First-principles data

- a Si dangling bond (backed by three Si) near the interface of HfO2/SiO2 on Si(001), 0.6 Å into the Si from interface 4, the lower (001) face of Si against SiO2, total charge 0, reaction: Si-H + H2O → Si-OH + H2: DFT-HSE06 (remark: one path at one site in one model; an end point may not be fully relaxed; more than one step, with one saddle converged; not checked against measurements) energy of the transition state relative to the neutral passivated site alone and H2O in the gas 2.08 eV
- Si(001)/SiO$_2$ interface, model 2, Si dangling bond (backed by three Si, a centre of the Pb family) near the interface, 1.2 Å into the Si from interface 2, total charge 0, reaction: Si-H + H2O → Si-OH + H2: RPBE (remark: one path at one site in one model; a route with other bond changes is lower; not checked against measurements) energy of the transition state relative to the neutral passivated site alone and H2O in the gas 2.79 eV
- As dangling-bond centre with one As, one Ga and one In neighbour near the interface of Al$_2$O$_3$ and As-terminated In$_{0.5}$Ga$_{0.5}$As(001), 1.3 Å into the In0.5Ga0.5As from interface 1, the upper As-terminated (001) face of In0.5Ga0.5As against Al2O3, total charge 0, reaction: As-H + H2O → As-OH + H2: RPBE (remark: one path at one site in one model; an end point may not be fully relaxed; more than one step, with one saddle converged; not checked against measurements) energy of the transition state relative to the neutral passivated site alone and H2O in the gas 1.79 eV
- C DB with three Si nearest neighbours near the interface of SiO$_2$/4H-SiC, polar faces, 0.8 Å into the 4H-SiC from interface 2, the C face, (000-1), of 4H-SiC against SiO2, total charge 0, reaction: C-F + H2O → C-OH + HF: r²SCAN+rVV10 (remark: one path at one site in one model; an end point may not be fully relaxed; not checked against measurements) energy of the transition state relative to the neutral passivated site alone and H2O in the gas 3.35 eV, energy of the final state relative to the neutral passivated site alone and H2O in the gas -0.46 eV
- threefold-coordinated Si with back bonds to one Ge, one O and one Si near the interface of HfO$_2$/SiO$_2$ on Si-strained Si$_{0.75}$Ge$_{0.25}$(001), 0.6 Å into the Si0.75Ge0.25 from interface 1, the upper (001) face of Si0.75Ge0.25 against SiO2, total charge 0, reaction: Si-F + H2O → Si-OH + HF: RPBE (remark: one path at one site in one model; more than one step, with one saddle converged; not checked against measurements) energy of the transition state relative to the neutral passivated site alone and H2O in the gas 2.21 eV
- Si$_4$O$_5$N$_2$ on a Si(001) substrate, Si dangling bond (backed by three Si, a model of the Pb1 centre) near the interface, 1.0 Å into the Si from interface 2, total charge 0, reaction: among the atoms of Si-F + H2O, a step that breaks Si-F and Si-O and forms Si-O and Si-F: DFT-HSE06 (remark: one path at one site in one model; a more direct path may be much lower; not checked against measurements) energy of the transition state relative to the neutral passivated site alone and H2O in the gas 2.31 eV